Computed values

DFT-r2SCAN predicts that F on O's site next to La on Al's site in α-Al2O3 (R-3c) (charge +1) (remark: such values missed their lab check) has an O 1s binding energy shift relative to defect-free bulk in the initial-state approximation (single atom 4.8 Å from the defect centre) of 0.52 eV and an O 1s binding energy shift relative to defect-free bulk in the initial-state approximation (single atom 5.5 Å from the defect centre) of 0.50 eV.
DFT-r2SCAN predicts that Ta on Hf's site next to interstitial O in HfZrO4 (Pc) (polar orthorhombic phase, Hf and Zr in alternate (001) planes, charge +1, on the O site with 2 Zr at 2.04 to 2.16 Å and 1 Hf at 2.13 Å) (remark: such values missed their lab check) has an O 1s binding energy shift relative to defect-free bulk in the initial-state approximation (single atom 0.9 Å from the defect centre) of 2.61 eV, an O 1s binding energy shift relative to defect-free bulk in the initial-state approximation (single atom 1.5 Å from the defect centre) of 2.36 eV, an O 1s binding energy shift relative to defect-free bulk in the initial-state approximation (single atom 1.9 Å from the defect centre) of 0.42 eV, an O 1s binding energy shift relative to defect-free bulk in the initial-state approximation (single atom 2.0 Å from the defect centre) of 0.60 eV, an O 1s binding energy shift relative to defect-free bulk in the initial-state approximation (single atom 2.5 Å from the defect centre) of 0.31 eV and an O 1s binding energy shift relative to defect-free bulk in the initial-state approximation (single atom 2.6 Å from the defect centre) of 0.62 eV.
DFT-r2SCAN gives a pair made of a Sr atom occupying a Zr lattice site and an Al atom occupying a Zr lattice site in monoclinic ZrO₂ (charge -3) (remark: such values missed their lab check) an oxygen 1s initial-state core-level shift (CLS) in binding energy with respect to the pristine crystal, for the one atom with the lower value among 2 inequivalent types 3.3 Å from the center of the defect of -1.03 eV, an initial-state O 1s core-level binding energy shift relative to the pristine crystal for an atom 3.3 Å from the defect center (higher value of 2 inequivalent site types at that distance) of -0.95 eV, an O 1s binding energy shift relative to defect-free bulk in the initial-state approximation (single atom 3.4 Å from the defect centre) of -0.70 eV, an O 1s binding energy shift relative to defect-free bulk in the initial-state approximation (single atom 3.5 Å from the defect centre) of -1.32 eV, an O 1s binding energy shift relative to defect-free bulk in the initial-state approximation (single atom 3.8 Å from the defect centre) of -0.45 eV and an O 1s binding energy shift relative to defect-free bulk in the initial-state approximation (single atom 4.0 Å from the defect centre) of -0.82 eV.
DFT-r2SCAN predicts that C on O's site next to Ca on Hf's site in monoclinic HfO2 (P21/c) (charge +2, on the O site with 3 Hf at 2.04 to 2.14 Å) (remark: such values missed their lab check) has an oxygen 1s initial-state core-level shift (CLS) in binding energy with respect to the pristine crystal, for the one atom with the lower value among 2 inequivalent types 3.2 Å from the center of the defect of -0.20 eV, an initial-state O 1s core-level binding energy shift relative to the pristine crystal for an atom 3.2 Å from the defect center (higher value of 2 inequivalent site types at that distance) of 0.69 eV, an O 1s binding energy shift relative to defect-free bulk in the initial-state approximation (single atom 3.3 Å from the defect centre) of 0.58 eV, an O 1s binding energy shift relative to defect-free bulk in the initial-state approximation (single atom 3.5 Å from the defect centre) of 0.53 eV, an O 1s binding energy shift relative to defect-free bulk in the initial-state approximation (single atom 3.7 Å from the defect centre) of 0.01 eV and an O 1s binding energy shift relative to defect-free bulk in the initial-state approximation (single atom 3.9 Å from the defect centre) of 0.71 eV.
DFT-r2SCAN predicts that a pair made of a Mg atom occupying a Ga lattice site and an Al atom occupying a Ga lattice site in monoclinic Ga₂O₃ (charge -1, on the Ga site with 6 O at 1.94 to 2.08 Å) (remark: such values missed their lab check) has an O 1s binding energy shift relative to defect-free bulk in the initial-state approximation (single atom 3.2 Å from the defect centre) of -0.49 eV, an oxygen 1s initial-state core-level shift (CLS) in binding energy with respect to the pristine crystal, for the one atom with the lower value among 2 inequivalent types 3.3 Å from the center of the defect of -1.02 eV, an initial-state O 1s core-level binding energy shift relative to the pristine crystal for an atom 3.3 Å from the defect center (higher value of 2 inequivalent site types at that distance) of -0.40 eV and an O 1s binding energy shift relative to defect-free bulk in the initial-state approximation (single atom 3.4 Å from the defect centre) of -0.76 eV.